Calculated properties

initially bare Cu(111), then modified (added O: 9.1 per nm²), recoil ejection of O from the surface, kick along the outward normal to the O atom, which has 3 O-Cu bonds to the surface and is outermost, 0.66 nm² cell at 0 K | DFT-r2SCAN (remark: this method missed its lab check on differences between elements' cohesive energies) | frozen-atom removal energy (to take neutral O far away with every atom frozen) 6.37 eV
(-111) surface of monoclinic HfO2, originally clean, then F-substituted (O replaced by 2 F, 0.8 per nm²), recoil ejection of HfF from the surface, outward normal recoil on the HfF moiety as a whole, bridging ligands shared with neighbours included, surface coordination 6 Hf-O/2 F-Hf, Hf 1.59 Å down from the highest atom, 1.31 nm² surface cell, 0 K | DFT-r2SCAN (remark: not checked against measurements) | frozen-atom removal energy (to take neutral HfF far away with every atom frozen) 20.10 eV
clean Si(100)-p(2×2) (buckled dimers) + 6.8 HF/nm², recoil ejection of H from the surface, momentum imparted along the outward normal to H lying 1.88 Å below the uppermost atom and held to the surface by 1 H-Si bond, 1.18 nm² surface cell at 0 K | PBEsol on r²SCAN geometries (remark: the same calculation in r2SCAN missed its lab check on differences between elements' cohesive energies) | frozen-atom removal energy (to take neutral H far away with every atom frozen) 3.52 eV